First-principles data

compound  symmetry  system  theory  result
CsRb2Au3As2  R-3m, No. 166  -  PBEsol  hole mass (harmonic mean over directions) 0.574 m_e; shear modulus (Hill average) 10.00 GPa; Young's modulus (Hill average) 26.21 GPa; elastic constant C11 33.89 GPa; elastic constant C12 11.72 GPa
AlB4N5  R3m  +0.5% biaxial strain in the (0001) plane  GFN1-xTB (tight binding)  energy relative to the unstrained cell 0.751 meV/atom; mean in-plane stress, positive in tension 3.438 GPa